First-principles data

Formula & Space group & Functional & Result \\
\hline
SrAg6Zn2 & P4/mmm & DFT (r2SCAN) & reflectance at 450 nm 80 %; reflectance at 550 nm 84 %; reflectance at 633 nm 84 %; reflectance at 650 nm 84 % \\
MgHf4Co5 & P4/mmm, tetragonal & DFT (r2SCAN) & shear modulus μ 81.5 GPa; tensile modulus 202 GPa; Poisson coefficient 0.24; D_calc 11 g cm⁻³; bulk modulus −V(∂P/∂V) 130 GPa; A_U 0.06 \\